First-principles data

- TiSn3S6Se2 in R-3m: PET-OMAD-S (machine-learned potential) B_0 38 GPa
- RbCdCl2Br in P4/mmm: CAM-B3LYP B_0 33 GPa
- monoclinic CoPd₅ in C2/m: MACE-MPA-0 (machine-learned potential) B_0 154 GPa
- hexagonal HgZnSSe in P6₃mc: MACE-MPA-0 (machine-learned potential) B_0 52 GPa
- cubic manganic fluoride in Pm-3m: r2SCAN B_0 116 GPa
- tetragonal In₄AlP₃As₂ in I-4m2, using the In₄AlP₃Sb₂ cell parameters: MACE-MPA-0 (machine-learned potential) B_0 43 GPa
- tetragonal Mo₂FePt₉ in P4/mmm, using the Cr₂FePt₉ cell parameters: PBEsol (remark: doubtful) B_0 318 GPa
- monoclinic CaCdV₂O₇ in C2: PET-OMAD-S (machine-learned potential) B_0 82 GPa
- TaW3Pt2 in Cmmm: PBEsol B_0 303 GPa
- monoclinic Nb₂NiSb in P2₁/m, using the Nb₂NiAs cell parameters: PET-OMat-S (machine-learned potential) B_0 252 GPa
- tetragonal Zr₃RuZn₂ in I4/mmm, I4/mmm chemical order, 67% hetero-pairs: MACE-MPA-0 (machine-learned potential) B_0 126 GPa
- tetragonal In₅NAs₄ in I4/mmm: PET-OMat-S (machine-learned potential) B_0 55 GPa